Fe5PtPdNi3 (space group P4mm, tetragonal) by PET-OMat-S (machine-learned potential) → softest optical mode frequency at q = 0 (negative if unstable) 57.40 cm⁻¹
SrPb2Te2Se (space group Immm) by GGA-PBEsol → electron band mass 0.17 mₑ